Calculated properties

According to HSE06, the point defect Ce<sub>Al</sub> in w-AlN has a zero phonon line (electron capture at charge +1) of 3.03 eV, a relaxation energy (electron capture at charge +1) of 0.68 eV, a mean phonon energy (electron capture at charge +1) of 90 meV, a lower bound on the Huang Rhys factor (electron capture at charge +1) of 7.6, a classical barrier to nonradiative capture (electron capture at charge +1) of 2.01 eV and an emission peak if radiative (electron capture at charge +1) of 2.35 eV. At the r2SCAN level, the (100) surface of CoGa4 (space group Im-3m) (ending in half a plane of Co over 4 Ga) shows a work function of 4.34 eV. According to HSE06, the (0001) surface of MnGe(BO3)2 (space group R-3) (ending in half a plane of Mn over BO3, from the bulk band edges) has an ionization energy of 5.41 eV. According to r2SCAN, the (01-12) surface plane of Sr<sub>3</sub>MoO<sub>6</sub> (space group No. 148) (terminated by Sr over 2 O and Sr) has an outer atoms move out from slab middle (Sr) of -0.59 Å. According to HSE06, the point defect V<sub>N</sub> in Li<sub>8</sub>N<sub>2</sub>Te (space group No. 109) has a transition level above valence band (+3/+2) of 0.08 eV, a transition level below conduction band (+3/+2) of 3.31 eV, a transition level above valence band (+2/+1) of 0.85 eV, a transition level below conduction band (+2/+1) of 2.53 eV, a transition level above valence band (+1/0) of 2.90 eV and a transition level below conduction band (+1/0) of 0.49 eV. According to r2SCAN, the (10-10) surface plane of hcp Al (space group No. 194) (terminated by Al over Al) has a work function of 4.20 eV. Measurements on Al (α-Al, fcc, Fm-3m) find a work function of 4.28 eV. At the r2SCAN level, the (110) surface plane of argutite (GeO<sub>2</sub>) (terminated by O over Ge<sub>2</sub>O<sub>2</sub>) shows a filled surface states above valence top of 0.28 eV and a tensile surface stress averaged over directions of 1.4 N/m. According to HSE06, the point defect V<sub>F</sub> in SrCF (space group No. 12) has a transition level above valence band (+1/0) of 4.04 eV and a transition level below conduction band (+1/0) of 0.98 eV.